Calculated properties

Compound & Case & Functional & Average in-plane Young's modulus of the sheet [N/m] \\
\hline
CdZnBr$_{4}$ & free-standing 2D crystal & MACE-MPA-0 (machine-learned potential) & 17.42 \\
WMoTe$_{4}$ & free-standing 2D crystal & PET-OMAD-S (machine-learned potential) & 87.90 \\
GaSe & sheet & PBEsol & 73.63 \\
MoSe2 & sheet & r2SCAN & 110.7 \\
Bi$_{2}$Te$_{3}$ & free-standing 2D crystal & vdW-DF & 52.67 \\
PbO2 & sheet & PBE & 72.91 \\
TlGaSSe & free-standing 2D crystal & PBEsol & 55.54 \\
SnSSe & sheet & PBEsol & 65.47 \\
MoSSe & free-standing 2D crystal & PBE & 112.8 \\
Sn$_{2}$SSe & free-standing 2D crystal & PBEsol & 37.08 \\
GeSb2Te4 & sheet & PBEsol & 86.83 \\
InSe & sheet & PBE+D3(BJ) & 48.11 \\
MgO & free-standing 2D crystal & LDA & 189.4 \\
CuSnO$_{2}$ & free-standing 2D crystal & PET-OMat-S (machine-learned potential) & 58.46 \\
WSeTe & free-standing 2D crystal & WC & 108.5 \\
Al$_{2}$SeS & free-standing 2D crystal & PET-OMAD-S (machine-learned potential) & 72.32 \\